Formula & Space group & Case & Functional & Remark & E_surf [J m-2] \\
\hline
InGaAlP3(010) surface & Cm & 3.9 Å film & DFT-LDA & doubtful: it includes the strain energy of another functional's geometry & 0.77 \\
NbAs2(100) surface & C2/m & 8.1 Å film & PET-MAD-S 1.6 (machine-learned potential) & - & 1.47 \\